Computed values

F|Ge3|Br at −0.7% strain with 8×10¹² holes per cm² | LDA (rigid bands) | Stark-induced change in the band gap -30 meV
solid solution of 40 mol% AlSb in GaSb, Be-doped at a level of 10^19.1 cm⁻³, grown under hydrogen (10^−3 bar, 520 °C, anion share 1) and thermally annealed at 350 °C | r2SCAN | decimal logarithm of the hole number density per cubic centimetre 19.10 | acceptor energy level 0.0177 eV | log₁₀(solubility/cm⁻³) 20.31 | dopant supersaturation -0.478 eV
IrRuP(100) in F4̄3m | RPBE | RPBE-calculated nitrogen adsorption energy ΔE_N* -1.00 eV | RPBE-calculated oxygen adsorption energy ΔE_O* -0.07 eV | nitrogen adsorption energy minus oxygen adsorption energy calculated with the RPBE functional -0.93 eV
dolomite-type BaTi(BO3)2 in R-3 | hybrid DFT (HSE06) | calculated min. direct gap 4.23 eV
AgSc₂ in Pnma | DFT (r2SCAN) | calculated E_g 0.00 eV
CuPbAsS₃ in Pmn2₁ | r2SCAN+rVV10 | ΔH_f -0.40 eV per atom
LuNaO₂ in I4₁/amd | hybrid DFT (HSE06) | calculated min. direct gap 5.73 eV
PtBa(110) in Pm3̄m | DFT-PBE | specific surface energy 0.47 J/m^2
Nb-doped MoS₂ (10^19.78 cm⁻³) grown at 400 °C with an anion share of 0 | r2SCAN (remark: in holes, at the solubility limit) | log10 of the maximum achievable doping in cm⁻³ 18.61
ScMnCoSi2 in I-4m2 | DFT (r2SCAN) | largest atomic magnetic moment 2.84 Bohr magnetons | magnetisation μ_0M 0.59 T | absolute value of the spin polarization at E_F 57 % | energetic preference for ferromagnetism over the lowest-lying alternative ordering 27 meV per magnetic atom
CaCo3 in R-3m | DFT (r2SCAN) | volume 14.9 Å³/atom
TiAcRbO₄ in P4/nmm | DD-r2SCANH with spin-orbit coupling | calculated E_g 4.94 eV